Within r²SCAN, Ba3GaO in Pm-3m (on the lattice of Ca3GaO) is found to have an electronic DOS in a window of about ±0.2 eV centered on the Fermi energy of 0.720 states/eV per atom, a direction-averaged Drude plasma frequency of 4.778 eV and a ⟨ρλ⟩ (orientational average) of 12.00 10⁻¹⁶ Ω m².
K2HfTeO6 in Fm-3m, No. 225 (-1.2% uniaxial strain along [001]) was studied in r2SCAN-L, where its cell volume per atom equals 12.7 Å3/atom.